{"formula": "C diffusion along the Cu(111)/Ta-terminated WC-type TaN(0001) coincidence interface", "case": "coincidence-site match of 4:3 surface cells, θ = 30°, TaN strain -0.6%, -0.6%", "xc": "r2SCAN", "remark": "this method missed its lab check; an idealized interface; some host atoms leave their sites in the lowest form", "energy of the interstitial C above the most stable state of C there [eV]": 0.00}